zinc copper germanide (Zn2Cu3Ge) (R-3m) was studied in r2SCAN meta-GGA, where its enthalpy of formation equals 0.1 eV per atom.